Computed values

formula	space group	case	functional	result
ZnGeTe$_2$	R3m	-	DFT-LDA	volume 27 Å³ per atom
anti-CdI2-type Ti2O	P-3m1	-	PBEsol+DMFT	largest lasting moment of a d shell in the paramagnet 0.080 μB; largest instantaneous moment of a d shell 1.575 μB; mass enhancement of the quasiparticles 1.221
TiMo$_3$Se$_2$Te$_6$	P3m1	-1% strain applied along the [1$\bar{1}$00] axis	r²SCAN+rVV10	density of states within about 0.4 eV of the Fermi level 0.246 states/eV per atom; energy relative to the unstrained cell 0.922 meV/atom; uniaxial stress, positive in tension -1.166 GPa
WAlO$_4$	C2/m	-	DFT (PBEsol)	elastic Debye temperature 667.0 K
pyrochlore indium germanate	-	-	DFT (PBEsol)	static dielectric constant 21
GdIr$_2$Ga$_2$	I4/mmm	+1% strain applied along the [001] axis	r2SCAN meta-GGA	lowest optical phonon at the zone centre (negative if imaginary) 75.65 cm⁻¹
K$_2$NaLiZn$_2$Se$_4$	C222	-	HSE06 hybrid DFT	theoretical smallest direct gap 2.571 eV
Mo$_3$Ag	Pm$\bar{3}$n	-	MACE-MPA-0 (machine-learned potential)	formation energy 0.4 eV per atom